Within r2SCAN, Bi2(SeO4)(TeO3)2 (space group C2/c, No. 15) is found to have a shear modulus of 21.5 GPa, a Young's modulus of 53.9 GPa, a Poisson ratio of 0.25, a density of 6.49 g/cm³, a hydrostatic bulk modulus of 34.2 GPa and a universal anisotropy index of 1.4. As measured, it has a density of 6.807 g/cm³ (calculated from unit cell, X-ray).
Within r2SCAN, Ag2Au2Zn3 (space group C2/m) is found to have a mean Bader charge (Ag) of 0.01 e, a mean Bader charge (Au) of -0.66 e and a mean Bader charge (Zn) of 0.43 e.